Calculated properties

HSE06 on r2SCAN geometries predicts that Cr on Si's site at the Lomer edge dislocation in Si [Fd-3m] (Burgers vector 1/2⟨110⟩, line along ⟨110⟩, glide plane (001), core structure: 5/7 ring, one defect per 15.4 Å of line) (remark: the same calculation in r2SCAN missed its lab check; may be much too strong, as the cell's other dislocations add to the shear; the crystal between the cell's cores is strongly sheared) has a binding energy to the dislocation (positive if they attract, Fermi level at mid-gap, charge -1 at the core and 0 in the bulk) of 1.24 eV, a binding energy to the dislocation (positive if they attract, charge 0) of 0.75 eV and a binding energy to the dislocation (positive if they attract, charge -1) of 1.54 eV.
r²SCAN gives P on Si's site at the C core of the 90° Shockley partial in SiC [F-43m] (Burgers vector 1/6⟨112⟩, line along ⟨110⟩, glide plane (111), core structure: glide set, with the double-period reconstruction, one defect per 12.3 Å of line) (remark: this method missed its lab check in Si) a binding energy to the dislocation (positive if they attract, Fermi level 0.52 eV above the valence band) of 0.29 eV and a binding energy to the dislocation (positive if they attract, Fermi level 1.72 eV above the valence band) of 0.29 eV.